DFT results

| compound | theory | remark | result |
|---|---|---|---|
| single P adatom on the adsorbate-free Ti-terminated TiN(111) face | r2SCAN+rVV10 | this method missed its lab check on barriers; the program warned about an electronic state; the slab's magnetism may be an artefact | lowest hopping diffusion barrier 0.255 eV |
| a single Na adatom on bare MgO(100) | r2SCAN+rVV10 | this method missed its lab check on barriers | lowest hopping diffusion barrier 0.151 eV |
| B adatom on Cu(110) | r2SCAN+rVV10 | this method missed its lab check on barriers; the adatom is metastable, as it's lower once it enters or rearranges the surface | lowest hopping diffusion barrier 0.223 eV; activation energy for adatom hopping in the second easiest direction 1.605 eV |
| P adatom on Rh(100) | DFT-PBEsol | the same calculation in r2SCAN+rVV10 missed its lab check on barriers | lowest hopping diffusion barrier 1.466 eV |
| single cobalt adatom on Mo(110) whose surface layer is a quarter Mn | r2SCAN+rVV10 | not checked against measurements; the added element's arrangement is assumed | lowest hopping diffusion barrier 0.521 eV |
| single Pd adatom on clean InAs(110) | HSE06//r2SCAN+rVV10 | the same calculation in r2SCAN+rVV10 missed its lab check on barriers; the adatom is metastable, as it's lower once it enters or rearranges the surface; it may sink or react before it hops; it lies within the top layers, so is no ordinary adatom | lowest hopping diffusion barrier 0.149 eV; activation energy for adatom hopping in the second easiest direction 0.781 eV |
| Ag adatom on Ir(110) | RPBE | the same calculation in r2SCAN+rVV10 missed its lab check on barriers | lowest hopping diffusion barrier 0.357 eV; activation energy for adatom hopping in the second easiest direction 0.671 eV; adatom–surface atom exchange barrier, E_ex 1.289 eV |
| a single Mo adatom on Pt(111) with a quarter monolayer of N | RPBE | not checked against measurements; the adatom is metastable, as it's lower once it enters or rearranges the surface; it may sink or react before it hops; the added element's arrangement is assumed | lowest hopping diffusion barrier 0.983 eV |
| In adatom on Nb(110) | DFT-PBEsol | the same calculation in r2SCAN+rVV10 missed its lab check on barriers | lowest hopping diffusion barrier 0.142 eV |
| single Ga adatom on Cl-terminated Si(111) (one Cl per surface Si atom) | r2SCAN+rVV10 | this method missed its lab check on barriers; may depend on the cell and k-mesh | lowest hopping diffusion barrier 0.146 eV |
| single In adatom on fully H-passivated 4H-SiC(0001), one H on every outermost Si atom | HSE06//r2SCAN+rVV10 | the same calculation in r2SCAN+rVV10 missed its lab check on barriers | lowest hopping diffusion barrier 0.008 eV |
| one Mn adatom on the Ru(0001) surface biaxially compressed by 3% | RPBE | not checked against measurements | lowest hopping diffusion barrier 0.124 eV |
| single Pt adatom on clean ZrN(100) | r2SCAN+rVV10 | this method missed its lab check on barriers; the program warned about an electronic state | lowest hopping diffusion barrier 0.259 eV |
| Y adatom on Ta(110) | r2SCAN+rVV10 | this method missed its lab check on barriers | lowest hopping diffusion barrier 0.086 eV |
| one Mn adatom on the Au(111) surface biaxially compressed by 3% | RPBE | not checked against measurements; the adatom is metastable, as it's lower once it enters or rearranges the surface | lowest hopping diffusion barrier 0.021 eV |
| Nb adatom on Ag(100) | DFT-PBEsol | the same calculation in r2SCAN+rVV10 missed its lab check on barriers | lowest hopping diffusion barrier 0.728 eV; adatom–surface atom exchange barrier, E_ex 0.508 eV |
| single Pb adatom supported on a MoTe₂ monolayer sheet | r2SCAN+rVV10 | this method missed its lab check on barriers | lowest hopping diffusion barrier 0.124 eV |
| a single O adatom on Mg(0001) | DFT-PBEsol | the same calculation in r2SCAN+rVV10 missed its lab check on barriers | lowest hopping diffusion barrier 0.794 eV |
| isolated Al atom on a WSe₂ monolayer under 3% in-plane biaxial tensile strain | HSE06//r2SCAN+rVV10 | the same calculation in r2SCAN+rVV10 missed its lab check on barriers; the program warned about an electronic state; may depend on the cell and k-mesh | lowest hopping diffusion barrier 0.332 eV |
| a single Cl adatom on bare α-quartz SiO2(0001), closed by siloxane bridges | HSE06//r2SCAN+rVV10 | the same calculation in r2SCAN+rVV10 missed its lab check on barriers | lowest hopping diffusion barrier 0.029 eV; activation energy for adatom hopping in the second easiest direction 0.032 eV |
| individual Mo adatom on Ti(0001) at +3% (tensile) in-plane biaxial strain | RPBE | not checked against measurements; functionals disagree on its spin | lowest hopping diffusion barrier 0.146 eV; adatom–surface atom exchange barrier, E_ex 0.486 eV |
| single Ni adatom on clean InP(110) | rev-vdW-DF2 | the same calculation in r2SCAN+rVV10 missed its lab check on barriers; the adatom is metastable, as it's lower once it enters or rearranges the surface; it lies within the top layers, so is no ordinary adatom | lowest hopping diffusion barrier 0.447 eV; activation energy for adatom hopping in the second easiest direction 1.333 eV |